Calculated properties

r²SCAN+rVV10 gives a (110) slab of tetragonal ZrTiAs (I4/mmm) a specific surface energy of 2.1 J/m2.
r²SCAN+rVV10 gives cubic Mg3P2 a bulk modulus of 63 GPa.
r²SCAN, against HSE06's band edges gives Co in an interstitial position in orthorhombic Al4SnO7 (Pmn2_1) a donor level below the CBM of 1.33 eV, an acceptor ionisation energy (E_A − E_V) of 4.52 eV and an ionisation energy of the defect's deepest level with respect to the closer band edge of 1.87 eV.
HSE06+D3 gives rhombohedral Sb2SiS4 (R-3m) a calculated band gap E_g of 0.4 eV.
PBEsol predicts that the (10-14) surface of HfTiC2 (R-3m) has a workfunction of 4.4 eV.
r²SCAN+rVV10 predicts that triclinic Ga3W(NO2)4(NO3)16 (P1) has an atomic volume of 12 Å³/atom.
vdW-DF-cx gives Zr2PSe2 (P63mc) a density of 5.62 g/cm^3, a formation energy ΔE_cp relative to the most competing phases of 6 meV per atom and a density of states at the Fermi level of 0.32 per eV per atom.
r2SCAN gives a (110) slab of cubic MgPt7 (Fm-3m) a workfunction of 5.0 eV.